Computed values

SOGGA predicts that Ta2TeSe2 (space group Pm) (remark: doubtful: it includes the strain energy of another functional's geometry) has an energy of mixing from Ta2Se3 and Ta2Te3 in the P21/m structure of 0.245 meV/atom.